DFT results

A Ga atom (bonded to 4 O; 3.72 Å from the defect) at an O vacancy (charge 0; the missing O was bonded to 1 In, 2 Ga and 1 Zn; nearest metals Ga at 1.5 Å, Zn at 1.8 Å, In at 2.3 Å, Ga at 2.8 Å and Zn at 3.1 Å) in In-Ga-Zn oxide (amorphous, 1:4:1 metal atomic ratio) was studied in r²SCAN (remark: not checked against measurements; a learned potential made the glass; with the core hole its sign may differ), where its initial-state Ga 1s core-level binding energy shift relative to the Ga average in the defect-free film equals -0.01 eV and its change in the atom's initial-state Ga 1s binding energy on introducing the defect equals 0.17 eV.

Within r²SCAN, a Ga atom (bonded to 4 O; 3.15 Å from the defect) at an O vacancy with two H 3.9 and 4.1 Å away (charge 0; as two H on metals; the missing O was bonded to 3 Ga; the metals nearest to the vacant site are Ga at 2.1 Å, Ga at 2.1 Å, Ga at 2.8 Å, Ga at 2.9 Å and Ga at 2.9 Å) in amorphous ternary oxide containing indium and gallium in a mole ratio of 1 to 5 (remark: not checked against measurements; a learned potential made the glass; includes a lasting rearrangement of the glass; with the core hole its sign may differ) is found to have an initial-state Ga 1s core-level binding energy shift relative to the Ga average in the defect-free film of 0.09 eV and a change in the atom's initial-state Ga 1s binding energy on introducing the defect of 0.06 eV.

Within r²SCAN, a Ga atom (bonded to 5 O; 3.96 Å from the defect) at an O vacancy holding two H (charge +2; as one H on metal and a hydroxyl; the missing O was bonded to 2 Ga and 1 Zn; nearest metals Ga at 1.8 Å, Ga at 2.1 Å, Zn at 2.5 Å, Ga at 2.9 Å and Ga at 3.1 Å) in amorphous ternary oxide containing gallium and zinc in a mole ratio of 5 to 1 (remark: not checked against measurements; a learned potential made the glass; without the cell's charged background, about 0.2 eV higher per unit of positive charge; with the core hole its sign may differ) is found to have an initial-state Ga 1s core-level binding energy shift relative to the Ga average in the defect-free film of 0.10 eV and a change in the atom's initial-state Ga 1s binding energy on introducing the defect of 0.00 eV.